DFT results

## Hf(NH₂)Cl₄ adsorbed on the Hf/N-terminated HfN(100) surface
rev-vdW-DF2 results
remark: the program warned about an electronic state
shortest bond from adsorbate Hf to surface N: 2.26 Å
shortest bond from adsorbate Hf to surface Hf: 3.31 Å
shortest bond from adsorbate Cl to surface Hf: 2.57 Å
shortest bond from adsorbate N to surface Hf: 2.25 Å
longest Hf-Cl bond length within the adsorbate: 2.56 Å
Hf-N bond length within the adsorbate: 2.20 Å

## Hf(NEtMe)4 adsorbed on bare TiN(100), coverage 0.56 per nm², intact
vdW-DF2 results
shortest bond from adsorbate Hf to surface N: 2.38 Å

## adsorption structure of HfCl₄ on unterminated cubic TaN(100), distorted, coverage 0.65 per nm², intact
rev-vdW-DF2 results
remark: the thin slab distorts; the surface is metastable, as it has a lower form
shortest bond from adsorbate Hf to surface N: 2.07 Å